DFT results

With DFT (PBEsol), we obtain for hexagonal FeCuO₂ in P6₃/mmc (spins 90° spiral) a maximum local spin moment of 1.013 Bohr magnetons and an energy relative to the FM-initialized state of 4.351 meV per Fe atom. Experiment gives FeCuO2 (delafosite, R-3m) an ordered moment of 4.4 μB (for Fe).
With r2SCAN meta-GGA, we obtain for rhombohedral Al₄Ni₂CuIr in R3̄m a calculated E_gap of 0.00 eV.
With DFT (PBEsol), we obtain for antiperovskite InLa₃O a mean density of states in a window of roughly ±0.2 eV centred on EF of 0.605 states/eV per atom.
With HSE06@PBE, we obtain for LaYAl2O6 in Imm2 (+1.6% uniaxial strain along [100]) a calculated lowest direct band-gap energy E_dir of 5.971 eV.